First-principles data

Crystal, System, Theory, Remark, Work function Φ [eV]
C, "atomically thin sheet, 2L, parallel orientation, C eclipsing C", LDA, doubtful, 4.48
TaS2, "atomically thin sheet, bilayer, one layer rotated by 180°, S directly above S", LDA, -, 6.20
NbS2, sheet, r2SCAN+rVV10, -, 6.23